DFT results

| compound | space group | system | functional | remark | result |
|---|---|---|---|---|---|
| orthorhombic SnSi2C3 | Imm2 | (100)-oriented surface, d_slab = 9.7 Å | PET-MAD-S 1.6 (machine-learned potential) | - | surface energy σ 2.42 J/m^2 |
| monoclinic HfTiTa2Si8 | Pm | neutral tantalum-on-silicon antisite (site 3 of 8), 24-atom supercell | DFT-PBEsol | - | density of states within about 0.4 eV of the Fermi energy 0.434 states/eV per atom |
| orthorhombic Ga2S3 (gallium sesquisulfide) | Imm2 | (100)-oriented surface, d_slab = 9.1 Å | PW91 | doubtful: it includes the strain energy of another functional's geometry | surface energy σ 0.34 J/m^2 |
| tetragonal Mg2CdO3 | I4/mmm | (110)-oriented surface, d_slab = 4.4 Å | DFT-PBE | doubtful: it includes the strain energy of another functional's geometry | surface energy σ 0.51 J/m^2 |